Calculated properties

formula, case, functional, remark, "Gibbs energy of the 2nd intermediate with respect to the infinitely separated reactants at 25 °C (bond retained, new group other than water coordinated to the metal) [kJ/mol]", free energy of the third transition state (Al-O bond breaking with hydrogen transfer) with respect to the isolated reactants at 25 °C [kJ/mol]
H₂O₂-mediated Al–O bond scission in the Al₂O₃ model cluster Al(OH)₂(H₂O)-OAl(OH)₂(H₂O) in water without cleavage of the etchant's O–O bond, "3 added explicit waters, c(etchant) = 1 mol/L, via initial addition of the new group to the metal", PBE0-D3(BJ)/SMD//B3LYP-D4, "this method missed its lab check; includes the metal's uptake of water; the metal may hold too few waters; forms with a further bridge, which can be much lower, were left out", -4.1, 36.6